DFT results

Ru/o-ZrO₂/Ru stack in short circuit ((111)-oriented Pca2_1 film, (0001)-oriented metal), 6 cation planes thick, hcp Ru strained to fit the film, abrupt single-domain model, polarization counted from cubic fluorite, polarized from bottom to top, with one O vacancy just under cation plane 6 from the bottom (by its place in the cubic fluorite), on a site that is fourfold in the bulk, one per 46 Å², neutral cell / r2SCAN+rVV10 (remark: not checked against measurements) / electrons transferred from defect to bottom-electrode atoms (Bader): 0.10 / defect-induced Bader electron gain of the top electrode's own atoms: 0.49